The Mössbauer hyperfine parameters of 189Os in Ba2SmOsO6 (Fm-3m) was studied in r2SCAN, where its quadrupolar coupling constant at the Os nucleus equals -0.12 mm/s, its Vzz(Os) equals -0.162 ×10²¹ V/m² and its quadrupole asymmetry parameter for osmium equals 0.00.

CaCoN (P4/mmm) was studied in r²SCAN shifted to the HSE06 gap, where its coefficient of direct absorption for 589 nm light equals 27 per μm.